Crystal, Case, Method, Remark, gas-phase electronic energy component of the Gibbs free energy of activation at 25 °C [kJ mol⁻¹], "ΔΔG‡_solv (continuum model, 25 °C) [kJ mol⁻¹]", Zero-point correction to the Gibbs free energy barrier at 25 °C [kJ mol⁻¹], Thermal enthalpy contribution to the Gibbs free energy of activation at 25 °C [kJ mol⁻¹], "Entropic component of the activation free energy (−TΔS, 25 °C) [kJ mol⁻¹]"
Si–N bond cleavage by aqueous H2PO4⁻ in the silicon nitride cluster model SiF3-NHSiH3, "extra explicit waters: 3, etchant: 1 M, mechanism: associative", ωB97M-V/SMD//B3LYP-D4, this method missed its lab check; ωB97M-V's Si-N barriers are far below those from measured etch rates, 77.4, -33.4, -7.1, -2.6, 5.0
cleavage of the Si-N bond in Si(NHSiH3)3-NH2 (Si3N4 cluster model) by aqueous HF in the presence of H3PO4, "extra explicit H2O: 3, etchant: 1 mol/L, preassociated, mechanism: associative", ωB97M-V/SMD//B3LYP-D4, this method missed its lab check; ωB97M-V's Si-N barriers are far below those from measured etch rates, 79.2, 0.4, -8.9, 1.1, -4.0
aqueous cleavage of the B-O bond of [B(OH)F2-OSiH3]⁻ (a cluster model of borosilicate glass) by HF, "reactants plus 3 explicit H2O, etchant conc. 1 M, dissociative mechanism", ωB97M-V/SMD//B3LYP-D4, "this method missed its lab check; rough, as its top isn't a saddle", -29.9, 57.0, 2.7, 3.8, 39.8
reaction of H2O2 with Hf(OH)3–OHf(OH)3 (model compound for HfO2) in water that cleaves the Hf–O linkage but not the reagent's O–O bond, "3 additional explicit water molecules, 1 M etchant, pathway in which the metal first binds the incoming group", ωB97M-V/SMD//B3LYP-D4, "this method missed its lab check; the metal has fewer neighbors than in many solids, so may react far more easily than its film; the metal may hold too few waters; ωB97M-V's barriers on metals are below measured ones; forms with a further bridge, which can be much lower, were left out", 77.9, -15.7, -10.2, -3.3, 5.9